- Ti2MnNiIr2Ga2 [P-4m2]: r²SCAN number of 3d electrons per titanium atom in filled states 2.9, titanium 3d band centre (filled states only, Fermi level at zero) -2.63 eV, number of 3d electrons per manganese atom in filled states 5.6, manganese 3d band centre (filled states only, Fermi level at zero) -3.15 eV, number of 3d electrons per nickel atom in filled states 8.8, nickel 3d band centre (filled states only, Fermi level at zero) -2.42 eV
- Co4RhS8 [#12]: r²SCAN stiffness coefficient c46 -1.3 GPa
- Y5MgGa4 [#123]: r²SCAN number of 4d electrons per yttrium atom in filled states 2.2, yttrium 4d band centre (filled states only, Fermi level at zero) -1.96 eV, number of 4s electrons per gallium atom in filled states 1.2, gallium 4s band centre (filled states only, Fermi level at zero) -6.48 eV, number of 4p electrons per gallium atom in filled states 2.2, gallium 4p band centre (filled states only, Fermi level at zero) -2.10 eV
- NiCuAl [#194]: r²SCAN lightness (L*) 75, CIELAB a* -3, b* 0.00, C* value in CIELAB color space 3
- Ce3UN6 [#148]: r²SCAN conduction-band density-of-states effective mass 25 m_0, electron effective density of states (Nc) at room temperature 3.1e+21 cm⁻³, energy offset of the second conduction band from the first 0.00 eV, hole eff. mass 6.1 m_0, density of states effective mass of holes 16 m_0, valence-band effective DOS at room temperature 1.6e+21 cm⁻³
- Cs2LiVS4 [Fddd]: HSE06 theoretical smallest direct gap 2.54 eV, theoretical band gap including spin-orbit coupling 2.54 eV
- Zr2Fe3Rh [P63/mmc]: r²SCAN total magnetic moment per atom 0.00 μB per atom
- HfNiP [#187]: r²SCAN volume-specific absorption cross-section σ_abs/V of a small sphere in H₂O (400–700 nm) 13 μm²/μm³, volume-specific absorption cross-section σ_abs/V of a small sphere in H₂O (700–1350 nm) 6.2 μm²/μm³